Crystal & Symmetry & Case & Method & Remark & Result \\
\hline
reaction Ru(CH3)Cp(CO)2* → Ru(CH2)Cp(CO)2* + H* on Ru(0001) precovered with 1.9 (Cp) per nm² & - & surface cell area 1.59 nm² & rev-vdW-DF2 & - & TS C···H distance (bond cleavage) 1.49 angstrom; transition-state imaginary-mode wavenumber with immobile slab atoms, sign dropped 752 1/cm; net QTAIM charge on the adsorbate in the transition state -1.23 e; zero-point energy contribution to the forward activation barrier -0.15 eV \\
Ir(111)-(2×2)-O (θ = 1/4, fcc sites) & - & S atom (in OS; bonded to O, and to O and Ir of the surface) of reacted SOCl2 (split into ClOS (on Ir and O) and Cl (on Ir)), adsorbed at a surface density of 0.98 × 10¹⁴ per cm² & RPBE ΔSCF on r2SCAN+rVV10 geometries & not checked against measurements; other products may be lower & S 2p3/2 CLS after adding the surface's pre-adsorption work function (ref. S bonded to O and 2 Cl in SOCl2 gas) -3.36 eV \\
In-Ga-Zn oxide (amorphous, 4:1:1 metal atomic ratio) & - & O atom (bonded to 4 In; 3.96 Å from the defect) at interstitial H (charge -1; as a hydroxyl; nearest metals Zn at 2.4 Å, In at 2.5 Å, Zn at 2.7 Å, In at 2.8 Å and In at 3.0 Å) & r2SCAN & not checked against measurements; a learned potential made the glass; it may ionize in a larger cell; metals trap two of the electrons, and in HSE06 such forms are almost never as stable as charge +1; without the cell's charged background, about 0.2 eV higher per unit of positive charge; with the core hole its sign may differ & initial-state contribution to the O 1s binding energy shift from the average over O atoms in the defect-free film 0.49 eV; defect-induced initial-state shift in the O 1s binding energy of the same atom 0.04 eV \\
interstitial H in amorphous In2O3 (in cells of 150 atoms) & - & charge +1, as a hydroxyl whose O is bonded to In at 2.15 Å, In at 2.22 Å, In at 2.28 Å, with the next O 1.62 Å from H & r2SCAN & a learned potential made the glass; this method's wavenumbers just missed their lab check & ν_O-H (harmonic) 2957 1/cm; r(O–H) 1.004 angstrom; Bader net charge on hydrogen 0.62 e \\
amorphous Ga-Zn-O with Ga:Zn = 1:5 & - & Zn atom (bonded to 4 O; 3.70 Å from the defect) at interstitial H (charge -1; as a hydroxyl; nearest metals Zn at 2.4 Å, Zn at 2.5 Å, Zn at 2.5 Å, Zn at 2.6 Å and Ga at 2.8 Å) & HSE06 on r2SCAN geometries & such values missed their lab check; a learned potential made the glass; metals trap two of the electrons, and in HSE06 such forms are almost never as stable as charge +1; includes a lasting rearrangement of the glass & QCC C_Q for Zn-67 15.9 MHz \\
amorphous In-Zn oxide (In:Zn = 1:1) & - & In atom (bonded to 5 O; 3.93 Å from the defect) at interstitial H (charge -1; as H on metal; nearest metals Zn at 1.7 Å, In at 1.9 Å, Zn at 2.9 Å, Zn at 3.3 Å and Zn at 3.4 Å) & LAK on r2SCAN geometries & such values missed their lab check, which had only other elements; a learned potential made the glass; usually not the lowest form at this charge; includes a lasting rearrangement of the glass & C_Q (e²qQ/h) of ¹¹⁵In -165 MHz \\
cubic Rh (rhodium metal) & No. 225 & H-O interstitial pair, separated by 3.26 Å, 1 host atom adjacent to both, 6 Rh around H, 4 Rh around O, 108-site supercell & PBEsol on rescaled r2SCAN geometries & not checked against measurements & E_b (positive if bound) -0.041 eV \\
Zn_6 on clean TiC(100) & - & adsorption only, no surface reaction & RPBE & the same calculation in r2SCAN+rVV10 missed its lab check; a larger cell may hold a lower, longer shape & ΔE(upright or heaped − flat-lying) 0.02 eV \\
ordered Hf0.5Zr0.5O2 & No. 7 & nearest-neighbor W_Hf–O_i pair, polar orthorhombic phase, Hf and Zr in alternate (001) planes, charge -1, spin 1/2, about C1 symmetry, nucleus: Zr with 7 O at 2.05 to 2.28 Å, 3.48 Å from the atom with the most spin & r2SCAN on HSE06 geometries & - & net spin within the atom's Voronoi cell 0.012 electrons \\
clean TiN(100) & - & C atom (bonded to H and C, and to Ti of the surface; one of 2 alike) of intact adsorbed C2H2, adsorbed at a surface density of 0.86 × 10¹⁴ per cm² & PBEsol ΔSCF on r2SCAN+rVV10 geometries & its lab check passed, but had no case like this & C 1s BE (vs. E_F, one-point calibration to experiment) 282.48 eV \\
PdSi & Pnma & free-standing 0.17 nm thick (010) film, 1 atomic layer, 300 K, current along [001] & RPBE on rescaled r2SCAN geometries & not checked against measurements; as cut, the layer is separate chains rather than a bonded sheet; partly reconstructed from the ideal cut & Sharvin conductance per width G_Sh/W at a Fermi-level offset of -0.2 eV 2.40 G₀/nm; Sharvin conductance per width G_Sh/W at a Fermi-level offset of -0.1 eV 2.07 G₀/nm; Sharvin conductance per width G_Sh/W at a Fermi-level offset of +0.1 eV 0.900 G₀/nm; Sharvin conductance per width G_Sh/W at a Fermi-level offset of +0.2 eV 0.822 G₀/nm \\
polar Pca2₁ phase of HfO2 with 3.12 cat.% Mg and 3.12 cat.% W & - & fully relaxed at zero stress, one Hf30MgWO64 special quasirandom structure, uniform switching path that exchanges the polar and spacer layers & PBEsol & not checked against measurements & ΔE_sw (switching barrier) 69.5 meV per formula unit; energy of the switched state referenced to the as-built state, dopants staying on the same sites -0.8 meV per formula unit; spontaneous polarization P_s (half the switched charge along c) 53.6 μC cm⁻² \\
dissociation of adsorbed SiH4 into adsorbed SiH3 and H on Cl-covered, Si-terminated tetragonal MoSi2(112) (4.8 Cl nm⁻²) & - & surface cell area 1.24 nm² & harmonic transition-state theory on r2SCAN+rVV10//rev-vdW-DF2 & the same calculation in rev-vdW-DF2 missed its lab check on clean surfaces' barriers; the saddle has no imaginary mode on a rigid slab; any barrier to entering the layer is left out & decadic logarithm of the reactive sticking coefficient at 300 °C in the absence of blocking by the layer -2.6 \\
4H-silicon carbide & - & Pt_Si defect, 4H polytype, charge -2, spin 1, on the hexagonal site of Si, about C3v symmetry, nucleus: C with 4 Si at 1.87 to 1.90 Å, 4.78 Å from the atom with the most spin, mean of 6 alike & HSE06 & the ground state is unsure & isotropic ¹³C hyperfine coupling constant 9.52 MHz; ¹³C anisotropic hyperfine parameter b (A∥ = a + 2b) 1.41 MHz; net spin within the atom's Voronoi cell 0.025 electrons; site-projected net spin of s character (PAW sphere) 0.003 electrons; net p-electron spin within the atom's projector augmented-wave sphere 0.014 electrons \\
monoclinic zirconium dioxide & No. 14 & Tc_Zr defect, charge 0, spin 3/2, about C1 symmetry, nucleus: O with 1 Tc at 1.97 Å and 2 Zr at 2.09 to 2.11 Å, 1.97 Å from the atom with the most spin & r2SCAN on HSE06 geometries & in a test radical the isotropic part was over 25% off the all-electron value & ¹⁷O isotropic hyperfine coupling constant -3.63 MHz; ¹⁷O dipolar hyperfine coupling T (A∥ = a_iso + 2T) 2.65 MHz \\
aqueous cleavage of the Si-O bond of Si(OH)3-OAs(OH)2 (a cluster model of arsenic-doped oxide) by HF2⁻ with NH4⁺ & - & with 3 extra water molecules treated explicitly, 1 mol L⁻¹ preassembled etchant, via an associative pathway & ωB97M-V/C-PCM//B3LYP-D4 & this method missed its lab check & G_rel of the reactant complex (RC) at 25 °C, with the infinitely separated reactants set to zero 22.0 kJ mol⁻¹; Gibbs free energy of the first transition state (Si-F bond formation) relative to the separated reactants at 25 °C 45.1 kJ mol⁻¹; G_rel of the 1st intermediate (adduct, T = 25 °C, referenced to separated reactants) 21.0 kJ mol⁻¹; Gibbs free energy change from the isolated reactants to the second transition state (hydrogen transfer) at 25 °C 35.9 kJ mol⁻¹; ΔG(separated reactants → adduct Int2) at 25 °C 34.5 kJ mol⁻¹; free energy of the product complex with respect to the isolated reactants at 25 °C 0.2 kJ mol⁻¹ \\
the gas-phase ion-pair formation e⁻ + Nb(CF3)Cl4 → NbCl4⁺ + CF3⁻ + e⁻ & - & - & r2SCAN-D4//ωB97X-D3(BJ) & not checked against measurements & thermochemical onset at 0 K 7.61 eV \\
H abstraction from adsorbed SiHOC(CH3)(CHC(CH3)(O)), giving SiOC(CH3)(CHC(CH3)(O))* + H*, on Co/Si-terminated CoSi2(110) & - & - & rev-vdW-DF2 & - & TS Si···H distance (bond cleavage) 2.29 angstrom; transition-state imaginary-mode wavenumber with immobile slab atoms, sign dropped 489 1/cm; net QTAIM charge on the adsorbate in the transition state -1.90 e; zero-point energy contribution to the forward activation barrier -0.08 eV \\
α-Al2O3 (1-102) surface without adsorbates & - & etch step *AlBr + HBr(g) → *AlBr-Br + H (on 1 O), where Br is shared with Al (HBr splitting its H-Br bond; once the site has reacted with 1 HBr), 1.22 nm² surface cell & HSE06-D3(BJ)//r2SCAN+rVV10 & - & calculated initial thin-slab band gap including surface states 5.42 eV; E_HOMO − E_vac of the slab before reaction -7.56 eV; vacuum-aligned LUMO level of the starting slab -2.14 eV; calculated thin-slab E_gap incl. surface states after reaction and desorption of any volatile product 5.69 eV; highest occupied energy level of the slab relative to vacuum after the reaction step and removal of any gaseous product -7.60 eV; position of the slab's lowest empty electronic level after the step and loss of any gaseous product (vacuum level set to zero) -1.91 eV \\
diamond (carbon) & - & Os_C defect, charge -1, spin 1/2, about C3v symmetry, nucleus: C with 3 C at 1.50 Å and 1 Os at 1.82 Å, 1.82 Å from the atom with the most spin & r2SCAN on HSE06 geometries & in a test radical the isotropic part was over 25% off the all-electron value & isotropic ¹³C hyperfine coupling constant 93.4 MHz; ¹³C anisotropic hyperfine parameter b (A∥ = a + 2b) 21.8 MHz \\
In-Ga-Zn oxide (amorphous, 1:1:2 metal atomic ratio) & - & O atom (bonded to 2 In and 2 Zn; 2.94 Å from the defect) at interstitial H (charge -1; as H on metal; nearest metals Zn at 1.6 Å, Ga at 1.7 Å, Ga at 3.5 Å, In at 3.5 Å and In at 3.6 Å) & r2SCAN & not checked against measurements; a learned potential made the glass; usually not the lowest form at this charge; without the cell's charged background, about 0.2 eV higher per unit of positive charge; with the core hole its sign may differ & initial-state contribution to the O 1s binding energy shift from the average over O atoms in the defect-free film -0.28 eV; defect-induced initial-state shift in the O 1s binding energy of the same atom -0.09 eV \\
bare Pt(111) & - & ordered monolayer of the phosphonic acid C11H25O4P (R-PO(OH)2 → RPO3H* + ½ H2, R = 11-hydroxyundecyl), 3.75 molecules per nm², 1 per cell & BEEF-vdW on rev-vdW-DF2 geometries & not checked against measurements & energy of reaction per attached molecule starting from the unfunctionalised substrate and the gas (negative if downhill) -1.07 eV; bare-substrate work function 5.92 eV \\
amorphous In-Zn oxide (In:Zn = 1:5) & - & O atom (neighbours Zn at 1.90 Å (which has 3 O), Zn at 1.94 Å (4 O), Zn at 1.98 Å (4 O), Zn at 2.03 Å (4 O); 3.02 Å from the defect) at an O vacancy (charge 0; the missing O was bonded to 1 In and 3 Zn; nearest metals In at 2.1 Å, Zn at 2.2 Å, Zn at 2.5 Å, Zn at 2.7 Å and Zn at 3.1 Å), 1 eV broadening, energy scale calibrated to ZnO's measured peak & LAK with a full core hole on r2SCAN geometries & such values missed their lab check; a learned potential made the glass; it may ionize in a larger cell & photon energy at which the O K-edge absorption cross section first reaches 0.25 Mb 531.88 eV; intensity-weighted mean energy of the O K-edge absorption (528–548 eV) 538.65 eV; 1st peak energy in O K-XANES (of 2 peaks) 533.3 eV; O K-edge XAS peak position (peak 2 of 2) 537.6 eV \\
clean NiAl(110) surface & - & ordered monolayer of the phosphonic acid C6H7O3P (R-PO(OH)2 → RPO3H* + ½ H2, R = phenyl), packing density 3.46 molecules/nm², 2 per supercell & rev-vdW-DF2 & not checked against measurements & energy of reaction per attached molecule starting from the unfunctionalised substrate and the gas (negative if downhill) -2.57 eV; reaction energy per unit area relative to the uncoated surface and gas-phase molecules (negative = favorable) -8.9 eV/nm²; bare-substrate work function 4.91 eV \\